First-principles data

transition-state theory on r2SCAN+rVV10 gives the reaction N-H* + HfCl4 → N-HfCl3* + HCl on α-cristobalite SiO₂(101) surface with 4.9 NH₂ groups per nm² (lateral cell area 1.63 nm², under 10 Pa of gas) (remark: not checked against measurements; the slab has a lower form; the surface is metastable, as it has a lower form) an Arrhenius desorption energy E_des of the gaseous product, T = 250 °C of 0.24 eV, a base-10 logarithm of the Arrhenius A factor for release of the gaseous product from the surface, in s⁻¹, at 250 °C of 15.3 and a 250 °C desorption rate constant of the gaseous product, as log10(k/s⁻¹) of 13.0. transition-state theory on rev-vdW-DF2//r2SCAN+rVV10 gives the reaction [C6H6N]* + HfCp2Cl2 → Cl* + [C6H6N]Hf(C5H5)2Cl (HfCp2Cl2 = dichlorobis(cyclopentadienyl)hafnium) at a full inhibitor layer of aniline (bound by aniline + OH* → C6H6N* + H2O; 4.2 per nm²), less one molecule per cell, on amorphous HfO₂ with 6.7 OH/nm² (lateral cell area 1.19 nm², under 10 Pa of gas) (remark: not checked against measurements; one patch of a glass that a learned potential made; with estimated vibrations) an Arrhenius desorption energy E_des of the gaseous product, T = 250 °C of 1.11 eV and a 250 °C desorption rate constant of the gaseous product, as log10(k/s⁻¹) of 7.2. transition-state theory on HSE06-D3(BJ)//r2SCAN+rVV10 gives the reaction N-H* + HfCp2Me2 → N-Hf(C5H5)2Me* + CH4 (HfCp2Me2 = bis(cyclopentadienyl)dimethylhafnium) on amorphous Si₃N₄ surface with 4.3 NH₂ nm⁻² and 4.3 NH nm⁻² (lateral cell area 1.16 nm², under 10 Pa of gas) (remark: not checked against measurements; its edge-sharing tetrahedra may be unusually reactive; one patch of a glass that a learned potential made; the slab has a lower form) an Arrhenius desorption energy E_des of the gaseous product, T = 250 °C of 0.10 eV and a 250 °C desorption rate constant of the gaseous product, as log10(k/s⁻¹) of 12.6. transition-state theory on rev-vdW-DF2//r2SCAN+rVV10 predicts that the reaction O-H* + Hf(OiPr)4 → O-Hf(OiPr)3* + iPrOH (Hf(OiPr)4 = tetraisopropoxohafnium) on amorphous Al₂O₃ with 7.2 OH/nm² (lateral cell area 2.22 nm², under 10 Pa of gas) (remark: not checked against measurements; an upper limit; one patch of a glass that a learned potential made; the slab has a lower form) has an Arrhenius desorption energy E_des of the gaseous product, T = 250 °C of 0.55 eV and a 250 °C desorption rate constant of the gaseous product, as log10(k/s⁻¹) of 12.7.